Q: What does r2SCAN meta-GGA give for B3ClLa2 (P-6m2)?
A: The states at the Fermi level is 0.42 per eV per atom.

Q: What does r2SCAN meta-GGA give for La4Pt2Au5 (P2/m)?
A: The states at the Fermi level is 0.64 per eV per atom.

Q: What does r2SCAN meta-GGA give for Al8RhY2 (P4/mmm)?
A: The states at the Fermi level is 0.29 per eV per atom.

Task: estimate the r2SCAN meta-GGA result for Mg5Rh6Y (Cmmm).
Answer: states at the Fermi level 0.44 per eV per atom

Q: What does r2SCAN meta-GGA give for Au5BiCa6 (Cmmm)?
A: The states at the Fermi level is 0.48 per eV per atom.

Q: What does r²SCAN+rVV10 give for Ba6In2OF (Fm-3m)?
A: The states at the Fermi level is 0.89 per eV per atom.

Q: What does r2SCAN meta-GGA give for Nb3P (P42/n)?
A: The states at the Fermi level is 0.63 per eV per atom.

Q: What does r2SCAN meta-GGA give for La8CuAu2 (C2/m)?
A: The states at the Fermi level is 0.90 per eV per atom.

Task: estimate the r2SCAN meta-GGA result for RuScZr (Cmcm).
Answer: states at the Fermi level 0.66 per eV per atom

Q: What does r2SCAN meta-GGA give for Al2Ca3Si2 (Immm)?
A: The states at the Fermi level is 0.24 per eV per atom.

Task: estimate the r2SCAN meta-GGA result for Ga3Rh2Ti3 (P-62m).
Answer: states at the Fermi level 0.41 per eV per atom

Q: What does r2SCAN meta-GGA give for Pt3CuZn (C2/c)?
A: The states at the Fermi level is 0.42 per eV per atom.